GaAs (gallium arsenide), Ga–Si complex (Ga_As–Si_As), charge 0, spin 1/2, about C1 symmetry, nucleus: As with 4 Ga at 2.45 to 2.47 Å, 4.01 Å from the atom with the most spin
functional: PBEsol on HSE06 geometries
remark: sensitive to the k-mesh
quadrupole coupling eQVzz/h of ⁷⁵As: -25.4 MHz
net spin on the atom (in its Voronoi cell): 0.057 electrons